First-principles data

| crystal | symmetry | functional | result | measured |
|---|---|---|---|---|
| LuYOs6B4 | P6/mmm | DFT-r2SCAN | net spin moment 0.00 μB per atom | - |
| YFe2Ge2 | I4/mmm | DFT-PBE | V/N 16.3 Å3/atom | - |
| LiBeN | P-6m2 | r²SCAN+rVV10 | E_f -0.71 eV atom⁻¹ | - |
| lutetium oxyfluoride (LuOF) | R-3m | rev-vdW-DF2 | net spin moment 0.00 μB per atom | - |
| ScMo2Al4 | I4/mmm | DFT-r2SCAN | E_f -0.40 eV atom⁻¹ | - |
| Zn3PCl3 | Pm | r²SCAN+rVV10 | theoretical band gap Eg 2.08 eV | - |
| tin sesquiselenide (Sn2Se3) | Cmcm | DFT-PBE | E_f -0.33 eV atom⁻¹ | - |
| A-type Y2O3 | P-3m1 | DFT-HSE06 | theoretical band gap Eg 5.77 eV | Y2O3 (Ia-3): band gap = 5.6 eV (approximate value) |